Computed values

## Ti3ZrC2S2(11-20) surface (P3m1), 6.5 Å thick layer
DFT-LDA results
electron work function: 3.95 eV

## GaMo2C(11-20) surface (R3m), 9.0 Å thick layer
HSE12 results
electron work function: 3.88 eV

## Sn4Ni(100) surface (P4/nbm), 12.5 Å thick layer
r²SCAN results
electron work function: 4.19 eV

## Ag5Al3 (C2/m), (100) surface, 4.6 Å film
TM results
electron work function: 4.27 eV

## VTe5, point defect Br_Te (6-fold site) in a sheet, site fraction 1/30
r²SCAN results
remark: doubtful
electron work function: 4.46 eV

## GaCo2Ta(110) surface (Fm-3m), 6.2 Å thick layer
r²SCAN results
remark: doubtful
electron work function: 4.55 eV

## CuAuBa2(010) surface (Amm2), 9.1 Å thick layer
GGA-PBEsol results
electron work function: 2.74 eV

## IrHfCa(100) surface (P4/nmm), 11.2 Å thick layer
r²SCAN results
electron work function: 3.27 eV